Calculated properties

crystal & system & functional & remark & r_min(Fe–Te), charge state q = +2 [Å] & r_min(Fe–As), charge state q = +1 [Å] & r_min(Fe–As), charge state q = -2 [Å] \\
\hline
monoclinic diarsenic tritelluride & Fe interstitial & HSE06 & this charge state isn't settled & 2.61 & 2.43 & 2.38 \\